Crystal & Symmetry & Case & Method & Remark & Result & lab value \\
\hline
(101̄0)-oriented NiAs-type PdTe surface & - & 10.8 Å slab & rev-vdW-DF2 & - & electronic density of states near the Fermi level (within about 0.2 eV) 0.514 states/eV per atom & - \\
(100)-oriented Zr₂Si surface & I4/mmm & 7.7 Å slab & r²SCAN+rVV10 & - & work function Φ 3.6 eV & - \\
Ti4P3 & I-43d & - & PBEsol+DMFT & - & largest screened d-shell local moment in the paramagnetic phase 0.121 μB; maximum equal-time d-shell moment 1.635 μB & - \\
TaW₂Mo₄ & I4mm & v_W⁰ (8-fold site), 35-atom supercell & HSE06 & - & electronic density of states near the Fermi level (within about 0.4 eV) 0.460 states/eV per atom & - \\
Ca₃Mg₄ & P6₃/m & - & PET-OMat-S (machine-learned potential) & - & bulk modulus K 24 GPa & - \\
ZnTe & P42/mnm & - & PET-MAD-S 1.6 (machine-learned potential) & - & E_form -0.5 eV/atom & ZnTe (F-43m): formation enthalpy -117.6 kJ/mol \\
K2NiF4 & I4/mmm & - & HSE06 & not the ground state & magnetic moment 0.3 μ_B/atom & - \\
O1-NiO2 & P-3m1 & Sc substituting for Ni, 1 in 9 & r²SCAN+D3(BJ) & - & net spin magnetisation per cell 1 μB; highest spin moment of any atom 0.114 μB & - \\
ZrRu₂Si₂ & I4/mmm & v_Ru⁰, 25-atom supercell, referenced to the pure elements & PBEsol & - & E_f 2.0 eV & - \\
ordered CdSn₀.₅Si₀.₅As₂ & I4̄ & - & mBEEF & - & directional harmonic mean hole mass ⟨1/mh*⟩⁻¹ 0.116 m0 & - \\
KH3Cu2P2O8F2 & C2/m & - & HSE06 & doubtful & theoretical maximum bandgap in the neighbourhood of the Fermi energy 3.891 eV & - \\
NaBaScSi₂O₇ & P2₁/m & v_O⁰ (site 2 of 5), 24-atom supercell, referenced to the pure elements & WC & doubtful: it includes the strain energy of another functional's geometry & E_f 5.7 eV & - \\
(010)-oriented Cs₄RhO₄ surface & C2/m & 6.6 Å slab & r²SCAN & - & E_surf 0.4 J m⁻² & - \\
RaS2 & C2/c & (010) surface, 7.2 Å film & HSE06 & - & electron affinity (EA) 1.4 eV & - \\
V₆RuPd & Pm3̄ & - & PBEsol & - & electronic density of states near the Fermi level (within about 0.4 eV) 0.953 states/eV per atom & - \\
NbMo₂Se₄Te₂ & - & Bi_Mo (next to 6 Se) in a sheet, 1 out of 6 & LDA & - & electronic density of states near the Fermi level (within about 0.4 eV) 0.543 states/eV per atom & - \\
Y₂TiInN & P4/mmm & - & r²SCAN & - & lattice parameter along the a axis 4.920 Å; unit-cell parameter c 4.144 Å & - \\
(112̄0)-oriented Cs₃Rb₂CuSb₂ surface & R3̄m & 12.5 Å slab & HSE06 & - & electron affinity (EA) 1.6 eV & - \\
VWPd₄ & P4/mmm & - & PBEsol & - & single-crystal elastic constant C33 321.7 GPa; single-crystal elastic constant C44 116.0 GPa; Poisson's ratio (Hill) 0.318; longitudinal wave velocity of the polycrystalline aggregate 5.245 km/s; polycrystalline shear wave velocity 2.707 km/s; elastic-constant Debye temperature TD 371.4 K & - \\
Zr₂Ni₄GaSb & C2/m & - & r²SCAN & - & electronic density of states near the Fermi level (within about 0.4 eV) 0.506 states/eV per atom & - \\
(010)-oriented RbK₂Cl₃ surface & Immm & 12.7 Å slab & PBEsol & - & electron affinity (EA) 1.2 eV & - \\
TiIrAl₂ & - & (100) surface slab, thickness ≈ 8 Å & PBEsol & - & work function Φ 4.3 eV & - \\
PtSbSe & P3m1 & (11-20) surface, 7.8 Å film & BEEF-vdW & doubtful: it includes the strain energy of another functional's geometry & E_surf 0.7 J m⁻² & - \\
NbPdAu₇ & Imm2 & - & PET-OMAD-S (machine-learned potential) & - & polycrystalline shear wave velocity 1.251 km/s; elastic-constant Debye temperature TD 165.5 K & - \\